Simulation summary

Task: estimate the PET-OMAD-S (machine-learned potential) result for Hf2WMo3N6 (P3m1) (-1.6% uniaxial strain along [0001]).
Answer: ΔE vs. the undeformed cell 4.092 meV atom⁻¹ and σ_uniaxial (tensile > 0) -7.961 GPa

Q: What does rev-vdW-DF2 give for ScGe2SbTe5 (P3m1) (-1% uniaxial strain along [1-100])?
A: The ΔE vs. the undeformed cell is 0.601 meV atom⁻¹ and the σ_uniaxial (tensile > 0) is -0.624 GPa.

Task: estimate the PET-OMat-S (machine-learned potential) result for ordered Co2Hf0.5Zr0.5Si2 (Cmmm) (+3% biaxial strain parallel to (001)).
Answer: ΔE vs. the undeformed cell 25.79 meV atom⁻¹ and mean in-plane normal stress in the tension-positive convention 9.793 GPa

Task: estimate the r2SCAN result for AgLiTaNbO6 (R3) (+2% uniaxial strain along [0001]) (remark: doubtful: it includes the strain energy of another functional's geometry).
Answer: ΔE vs. the undeformed cell 5.356 meV atom⁻¹

Task: estimate the PBEsol result for strontium niobium titanium oxide (Sr2NbTiO6) (P4/mmm) (+3% biaxial strain in (110), no Poisson relaxation).
Answer: ΔE vs. the undeformed cell 26.94 meV atom⁻¹ and mean in-plane normal stress in the tension-positive convention 11.11 GPa

Task: estimate the PET-OMat-S (machine-learned potential) result for SnF2 (tin difluoride) (P4_12_12) (uniaxial strain ∥ [100]: -1.6%).
Answer: ΔE vs. the undeformed cell 0.123 meV atom⁻¹ and σ_uniaxial (tensile > 0) -0.132 GPa

Task: estimate the PBE result for an isolated sheet of SnO (tin(II) oxide) (ε_biax = -1% in plane).
Answer: ΔE vs. the undeformed cell 2.159 meV atom⁻¹ and avg. in-plane σ2D (tension > 0) -0.722 N/m

Q: What does PET-OMAD-S (machine-learned potential) give for yttrium aluminum nitride (YAlN2) (P3m1) (-2.4% biaxial strain parallel to (0001))?
A: The ΔE vs. the undeformed cell is 10.09 meV atom⁻¹ and the mean in-plane normal stress in the tension-positive convention is -5.093 GPa.

Task: estimate the SevenNet-l3i5 (machine-learned potential) result for barium tantalum titanium oxide (Ba3TaTi2O9) (P4/mmm) ([100], [001] shear strain component = +3.38%).
Answer: ΔE vs. the undeformed cell 4.355 meV atom⁻¹ and shear stress σs 3.039 GPa

Task: estimate the rev-vdW-DF2 result for manganese niobium sulfide (MnNbS4) (Amm2) (+0.8% biaxial strain parallel to (100)) (remark: doubtful).
Answer: ΔE vs. the undeformed cell 0.938 meV atom⁻¹

Task: estimate the vdW-DF-C09 result for Sb2S3 (C2/m) (+1.5% biaxial strain in the (001) plane).
Answer: ΔE vs. the undeformed cell 2.514 meV atom⁻¹ and mean in-plane normal stress in the tension-positive convention 1.087 GPa

Q: What does PBE give for ordered Ba0.5Sr0.5TiO3 (Amm2) (uniaxial strain ∥ [010]: +3%)?
A: The ΔE vs. the undeformed cell is 6.200 meV atom⁻¹ and the σ_uniaxial (tensile > 0) is 5.196 GPa.

Task: estimate the PET-OMat-S (machine-learned potential) result for Fe3NiO4 (Pmmm) (+2% biaxial strain in the (001) plane, other dimensions held).
Answer: ΔE vs. the undeformed cell 8.801 meV atom⁻¹ and mean in-plane normal stress in the tension-positive convention 6.537 GPa

Task: estimate the LDA (VWN) result for Sc2Ge2Te5 (P-3m1) (+3% uniaxial strain along [1-100]) (remark: doubtful: it includes the strain energy of another functional's geometry).
Answer: ΔE vs. the undeformed cell 12.61 meV atom⁻¹

Q: What does PET-OMAD-S+D3(BJ) (machine-learned potential) give for ZrI4 (C2/c) (-2.25% biaxial strain in the (001) plane, other dimensions held)?
A: The ΔE vs. the undeformed cell is 5.280 meV atom⁻¹ and the mean in-plane normal stress in the tension-positive convention is -1.203 GPa.

Q: What does PBEsol give for marcasite-type RuP2 (Pnnm) (-1.5% biaxial strain in the (100) plane)?
A: The ΔE vs. the undeformed cell is 8.261 meV atom⁻¹ and the mean in-plane normal stress in the tension-positive convention is -6.175 GPa.